Simulation summary

FeCoNi6 (P4/mmm) / r²SCAN / small-sphere absorption in water over the 400–700 nm range: 12 μm²/μm³ / small-sphere absorption in water over the 700–1350 nm range: 3.7 μm²/μm³
MnNiRhIn (F-43m, #216) / r²SCAN / small-sphere absorption in water over the 400–700 nm range: 20 μm²/μm³ / small-sphere absorption in water over the 700–1350 nm range: 7.5 μm²/μm³
Pd2Au8In (C2/m, #12) / r²SCAN / small-sphere absorption in water over the 400–700 nm range: 25 μm²/μm³ / small-sphere absorption in water over the 700–1350 nm range: 4.3 μm²/μm³
ZrNb2Al5 (I4/mmm, #139) / r²SCAN / small-sphere absorption in water over the 400–700 nm range: 11 μm²/μm³ / small-sphere absorption in water over the 700–1350 nm range: 5.2 μm²/μm³
Mg2Pd4Ga3 (C2/m, #12) / r²SCAN / small-sphere absorption in water over the 400–700 nm range: 29 μm²/μm³ / small-sphere absorption in water over the 700–1350 nm range: 4.0 μm²/μm³
Ca2Ge2Bi (Cmmm, #65) / r2SCAN+rVV10 / small-sphere absorption in water over the 400–700 nm range: 11 μm²/μm³ / small-sphere absorption in water over the 700–1350 nm range: 13 μm²/μm³
Y4SiBiSe2 (P2/m) / r2SCAN+rVV10 / small-sphere absorption in water over the 400–700 nm range: 14 μm²/μm³ / small-sphere absorption in water over the 700–1350 nm range: 6.5 μm²/μm³
Sc2Zn5In (Cmcm, #63) / r²SCAN / small-sphere absorption in water over the 400–700 nm range: 18 μm²/μm³ / small-sphere absorption in water over the 700–1350 nm range: 5.0 μm²/μm³
RuRhPt2 (Cm, #8) / r²SCAN / small-sphere absorption in water over the 400–700 nm range: 7.0 μm²/μm³ / small-sphere absorption in water over the 700–1350 nm range: 1.3 μm²/μm³
Ti2Ni (Fd-3m, #227) / r²SCAN / small-sphere absorption in water over the 400–700 nm range: 9.3 μm²/μm³ / small-sphere absorption in water over the 700–1350 nm range: 4.2 μm²/μm³
LaMg4Rh2 (P42/mnm, #136) / r²SCAN / small-sphere absorption in water over the 400–700 nm range: 18 μm²/μm³ / small-sphere absorption in water over the 700–1350 nm range: 4.2 μm²/μm³
Ca2Cu5Al12 (R-3m) / r²SCAN / small-sphere absorption in water over the 400–700 nm range: 9.5 μm²/μm³ / small-sphere absorption in water over the 700–1350 nm range: 2.9 μm²/μm³
TaNiP2 (Pnma, #62) / r²SCAN / small-sphere absorption in water over the 400–700 nm range: 13 μm²/μm³ / small-sphere absorption in water over the 700–1350 nm range: 4.6 μm²/μm³
SrLa2Pt (R-3m, #166) / r²SCAN / small-sphere absorption in water over the 400–700 nm range: 43 μm²/μm³ / small-sphere absorption in water over the 700–1350 nm range: 6.6 μm²/μm³
Cu8Au2Ge (C2/m) / r²SCAN / small-sphere absorption in water over the 400–700 nm range: 21 μm²/μm³ / small-sphere absorption in water over the 700–1350 nm range: 3.3 μm²/μm³
La5YAl6 (Immm, #71) / r²SCAN / small-sphere absorption in water over the 400–700 nm range: 13 μm²/μm³ / small-sphere absorption in water over the 700–1350 nm range: 3.1 μm²/μm³
Ti2Pt9Zn (P4/mmm, #123) / r²SCAN / small-sphere absorption in water over the 400–700 nm range: 7.3 μm²/μm³ / small-sphere absorption in water over the 700–1350 nm range: 2.7 μm²/μm³
Zr6In2C (P4/mmm, #123) / r²SCAN / small-sphere absorption in water over the 400–700 nm range: 12 μm²/μm³ / small-sphere absorption in water over the 700–1350 nm range: 5.7 μm²/μm³
Pd2AgTl (P4/mmm, #123) / r²SCAN / small-sphere absorption in water over the 400–700 nm range: 20 μm²/μm³ / small-sphere absorption in water over the 700–1350 nm range: 4.2 μm²/μm³
Sc2Pt2Ga3Sn (Cm, #8) / r²SCAN / small-sphere absorption in water over the 400–700 nm range: 13 μm²/μm³ / small-sphere absorption in water over the 700–1350 nm range: 4.5 μm²/μm³
Ca2Cu15Al2 (R-3m, #166) / r²SCAN / small-sphere absorption in water over the 400–700 nm range: 22 μm²/μm³ / small-sphere absorption in water over the 700–1350 nm range: 2.2 μm²/μm³
Ca2AgAu (Pmc21, #26) / r²SCAN / small-sphere absorption in water over the 400–700 nm range: 38 μm²/μm³ / small-sphere absorption in water over the 700–1350 nm range: 5.4 μm²/μm³
alpha-manganese arsenide / r²SCAN / small-sphere absorption in water over the 400–700 nm range: 23 μm²/μm³ / small-sphere absorption in water over the 700–1350 nm range: 6.0 μm²/μm³
TaNbW14 (Cmmm) / r²SCAN / small-sphere absorption in water over the 400–700 nm range: 11 μm²/μm³ / small-sphere absorption in water over the 700–1350 nm range: 4.5 μm²/μm³